{"compound": "clean W(110) surface", "system": "reaction pyrrole → C4H4N* + H* (by C-H scission), 1.13 nm² cell, gas at 10 Pa", "method": "transition-state theory on rev-vdW-DF2//r2SCAN+rVV10", "remark": "this method missed its lab check on sticking probabilities; assumes that the H is carried off", "log10 of the net rate per site in s⁻¹, ignoring competing reactions (150 °C)": 4.4, "log10 of the net rate per site in s⁻¹, ignoring competing reactions (250 °C)": 4.4, "log10 of the net rate per site in s⁻¹, ignoring competing reactions (350 °C)": 4.4, "log10 of the net rate per site in s⁻¹, ignoring competing reactions (450 °C)": 4.4}
{"compound": "clean Ru(0001) surface", "system": "reaction AlMe3 → AlMe2* + Me* (AlMe3 = trimethylaluminium) at a full inhibitor layer of butanethiol (bound by BuSH → C4H9S* + ½ H2; 5.7 per nm²), less one molecule per cell,, 1.57 nm² cell, gas at 10 Pa", "method": "transition-state theory on optB88-vdW//r2SCAN+rVV10", "remark": "not checked against measurements; from a constrained structure, not a true saddle; the product can fall back, so it assumes a further step that takes 1 s; the top may be a constrained point on the way into the layer; with estimated vibrations", "log10 of the net rate per site in s⁻¹, ignoring competing reactions (150 °C)": -3.3, "log10 of the net rate per site in s⁻¹, ignoring competing reactions (250 °C)": -5.4, "log10 of the net rate per site in s⁻¹, ignoring competing reactions (350 °C)": -6.8}
{"compound": "TiN(100) (clean surface)", "system": "reaction Si(nPr)Cl3 → SiC3H7Cl2* + Cl* (Si(nPr)Cl3 = trichloro(propyl)silane), 1.16 nm² cell, gas at 10 Pa", "method": "transition-state theory on optB88-vdW//r2SCAN+rVV10", "remark": "r2SCAN+rVV10 missed its lab check on sticking probabilities; its electronic state is in doubt; with estimated vibrations", "log10 of the net rate per site in s⁻¹, ignoring competing reactions (150 °C)": -1.9, "log10 of the net rate per site in s⁻¹, ignoring competing reactions (250 °C)": 0.9, "log10 of the net rate per site in s⁻¹, ignoring competing reactions (350 °C)": 2.1, "log10 of the net rate per site in s⁻¹, ignoring competing reactions (450 °C)": 1.7}
{"compound": "clean Mo(110) surface", "system": "reaction MoCl5 → MoCl4* + Cl* at a full inhibitor layer of butyl(dimethylamino)dimethylsilane (bound by SiMe2(nBu)(NMe2) → SiC8H20N* + ½ H2; 2.0 per nm²), less one molecule per cell,, 1.54 nm² cell, gas at 10 Pa", "method": "transition-state theory on optB88-vdW//r2SCAN+rVV10", "remark": "not checked against measurements; from a constrained structure, not a true saddle; its electronic state is in doubt; other bonds change too; with estimated vibrations", "log10 of the net rate per site in s⁻¹, ignoring competing reactions (250 °C)": 4.1, "log10 of the net rate per site in s⁻¹, ignoring competing reactions (400 °C)": 4.1, "log10 of the net rate per site in s⁻¹, ignoring competing reactions (550 °C)": 4.0}
{"compound": "amorphous HfO2 with 6.7 OH per nm²", "system": "reaction [C5H13O2Si]* + Hf(MeCp)2Me(OMe) → Me* + [C5H13O2Si]Hf(MeCp)2(OMe)* (Hf(MeCp)2Me(OMe) = methoxo(methyl)bis(methylcyclopentadienyl)hafnium) at a full inhibitor layer of trimethoxy(propyl)silane (bound by Si(nPr)(OMe)3 + H* → SiC5H13O2* + CH4O; 2.5 per nm²), 1.19 nm² cell, gas at 10 Pa", "method": "transition-state theory on optB88-vdW//r2SCAN+rVV10", "remark": "not checked against measurements; from a constrained structure, not a true saddle; one patch of a glass that a learned potential made; the final products' energy is unknown; with estimated vibrations", "log10 of the net rate per site in s⁻¹, ignoring competing reactions (150 °C)": -32.6, "log10 of the net rate per site in s⁻¹, ignoring competing reactions (250 °C)": -27.1, "log10 of the net rate per site in s⁻¹, ignoring competing reactions (350 °C)": -23.4}
{"compound": "non-crystalline Al2O3 with 7.2 surface OH groups per square nanometer", "system": "reaction C3H7O* + H* → iPrOH at a full inhibitor layer of isopropanol (bound by iPrOH + OH* → C3H7O* + H2O; 3.6 per nm²), 1.11 nm² cell", "method": "transition-state theory on optB88-vdW//r2SCAN+rVV10", "remark": "r2SCAN+rVV10 missed its lab check on layers' densities and losses; one patch of a glass that a learned potential made; the slab has a lower form", "log10 of the net rate per site in s⁻¹, ignoring competing reactions (150 °C)": -0.5, "log10 of the net rate per site in s⁻¹, ignoring competing reactions (250 °C)": 3.0, "log10 of the net rate per site in s⁻¹, ignoring competing reactions (350 °C)": 5.3, "log10 of the net rate per site in s⁻¹, ignoring competing reactions (450 °C)": 6.8}
{"compound": "amorphous SiO2 with 4.1 OH per nm²", "system": "reaction W(CO)6 → W(CO)5* + CO, 1.45 nm² cell, gas at 10 Pa", "method": "transition-state theory on rev-vdW-DF2//r2SCAN+rVV10", "remark": "this method missed its lab check on sticking probabilities; one patch of a glass that a learned potential made; the slab has a lower form", "log10 of the net rate per site in s⁻¹, ignoring competing reactions (150 °C)": -9.9, "log10 of the net rate per site in s⁻¹, ignoring competing reactions (250 °C)": -8.1, "log10 of the net rate per site in s⁻¹, ignoring competing reactions (350 °C)": -6.9, "log10 of the net rate per site in s⁻¹, ignoring competing reactions (450 °C)": -6.0}
{"compound": "amorphous Si3N4 with 4.3 NH2 and 4.3 NH per nm²", "system": "reaction C2H5S2* + H* → ethanedithiol at a full inhibitor layer of 1,2-ethanedithiol (bound by ethanedithiol + NH2* → C2H5S2* + NH3; 3.4 per nm²), 1.16 nm² cell", "method": "transition-state theory on rev-vdW-DF2//r2SCAN+rVV10", "remark": "r2SCAN+rVV10 missed its lab check on layers' densities and losses; a lower path may exist; its edge-sharing tetrahedra may be unusually reactive; one patch of a glass that a learned potential made; the adsorbed product is no minimum; the products lie above the transition state; the reference surface relaxed to a lower form; the slab has a lower form; with estimated vibrations", "log10 of the net rate per site in s⁻¹, ignoring competing reactions (150 °C)": -20.5, "log10 of the net rate per site in s⁻¹, ignoring competing reactions (250 °C)": -13.3, "log10 of the net rate per site in s⁻¹, ignoring competing reactions (350 °C)": -8.4, "log10 of the net rate per site in s⁻¹, ignoring competing reactions (450 °C)": -4.9}
{"compound": "clean Co(0001) surface", "system": "reaction [C5H14NSi]* + Ru(EtCp)2 → EtCp* + [C5H14NSi]Ru(EtCp)* (Ru(EtCp)2 = bis(ethylcyclopentadienyl)ruthenium) at a full inhibitor layer of (dimethylamino)trimethylsilane (bound by SiMe3(NMe2) → SiC5H14N* + ½ H2; 2.0 per nm²), 1.47 nm² cell, gas at 10 Pa", "method": "transition-state theory on rev-vdW-DF2//r2SCAN+rVV10", "remark": "not checked against measurements; a structure isn't fully relaxed; from a constrained structure, not a true saddle; the final products' energy is unknown; with estimated vibrations", "log10 of the net rate per site in s⁻¹, ignoring competing reactions (150 °C)": -26.4, "log10 of the net rate per site in s⁻¹, ignoring competing reactions (250 °C)": -21.6, "log10 of the net rate per site in s⁻¹, ignoring competing reactions (350 °C)": -18.3}
{"compound": "amorphous MoO3 with 4.1 OH per nm² (a model of molybdenum's native oxide)", "system": "reaction Ru(EtCp)2 → C14H17Ru* + H* (by C-H scission; Ru(EtCp)2 = bis(ethylcyclopentadienyl)ruthenium), 1.46 nm² cell, gas at 10 Pa", "method": "transition-state theory on rev-vdW-DF2//r2SCAN+rVV10", "remark": "this method missed its lab check on sticking probabilities; a by-product's leaving isn't counted; a lower path may exist; an electron probably moves on adsorption; its electronic state is in doubt; one patch of a glass that a learned potential made; the adsorbed molecule is an ion; the product can fall back, so it assumes a further step that takes 1 s; with estimated vibrations", "log10 of the net rate per site in s⁻¹, ignoring competing reactions (150 °C)": -5.0, "log10 of the net rate per site in s⁻¹, ignoring competing reactions (250 °C)": -5.3, "log10 of the net rate per site in s⁻¹, ignoring competing reactions (350 °C)": -6.6, "log10 of the net rate per site in s⁻¹, ignoring competing reactions (450 °C)": -7.6}
{"compound": "wz-CoO(0001) with 5.7 bridging OH nm⁻², as a model of the native oxide on cobalt", "system": "reaction Ru(tmm)(CO)3 → Ru(tmm)(CO)2* + CO (Ru(tmm)(CO)3 = tricarbonyl(trimethylenemethane)ruthenium) at a full inhibitor layer of acetylacetone (enol) (bound by Hacac + OH* → C5H7O2* + H2O; 2.8 per nm²), less one molecule per cell,, 1.40 nm² cell, gas at 10 Pa", "method": "transition-state theory on r2SCAN+rVV10", "remark": "not checked against measurements; from a constrained structure, not a true saddle; with estimated vibrations", "log10 of the net rate per site in s⁻¹, ignoring competing reactions (150 °C)": -13.9, "log10 of the net rate per site in s⁻¹, ignoring competing reactions (250 °C)": -11.3, "log10 of the net rate per site in s⁻¹, ignoring competing reactions (350 °C)": -9.6}
{"compound": "non-crystalline Ta2O5 with 4.7 surface OH groups per square nanometer", "system": "reaction SiMe3(NMe2) → SiMe3* + NMe2* (SiMe3(NMe2) = (dimethylamino)trimethylsilane), 1.27 nm² cell, gas at 10 Pa", "method": "transition-state theory on rev-vdW-DF2//r2SCAN+rVV10", "remark": "this method missed its lab check on sticking probabilities; one patch of a glass that a learned potential made; the product can fall back, so it assumes a further step that takes 1 s; the slab has a lower form; with estimated vibrations", "log10 of the net rate per site in s⁻¹, ignoring competing reactions (150 °C)": -1.9, "log10 of the net rate per site in s⁻¹, ignoring competing reactions (250 °C)": -4.3, "log10 of the net rate per site in s⁻¹, ignoring competing reactions (350 °C)": -5.9, "log10 of the net rate per site in s⁻¹, ignoring competing reactions (450 °C)": -7.0}